Calculated properties

crystal  symmetry  measured  method  remark  energy of formation [eV/atom]
In2GeSiO7  Cm, monoclinic  -  DFT (PBE)  -  -1.90
MgMnSeTe  Pmm2, orthorhombic  -  PET-OMat-S (machine-learned potential)  not the ground state  -0.65
MgSnGe2N4  Cm  -  PET-MAD-S 1.6 (machine-learned potential)  -  -0.18
Y2Sc3N5 (yttrium scandium nitride)  R-3m, rhombohedral  -  DFT-LDA  doubtful: it includes the strain energy of another functional's geometry  -2.46
Pb5S3Te2  I-4m2, tetragonal  -  DFT (r2SCAN)  doubtful: it includes the strain energy of another functional's geometry  -0.36
PbHfO3 (lead hafnium oxide)  Amm2, orthorhombic  -  DFT (r2SCAN)  doubtful: it includes the strain energy of another functional's geometry  -2.88
PtMoSe2Te2  P3m1, trigonal  -  DFT (PBEsol)  doubtful: it includes the strain energy of another functional's geometry  -0.13
intermetallic ScTa  P-3m1, trigonal  -  PET-OMat-S (machine-learned potential)  -  0.23
intermetallic Fe3PtPd2  P4/mmm, tetragonal  -  PET-OMat-S (machine-learned potential)  -  -0.12
RbBr2Cl  P4/mmm  -  DFT (PBE)  -  -1.08
Pd3Pt3Si2  Pmmm  -  MACE-MPA-0 (machine-learned potential)  -  -0.38
SnTe (tin telluride)  Cmcm, orthorhombic  SnTe (cubic, Fm-3m): formation enthalpy -61.1 kJ/mol  DFT-LDA  doubtful: it includes the strain energy of another functional's geometry  -0.23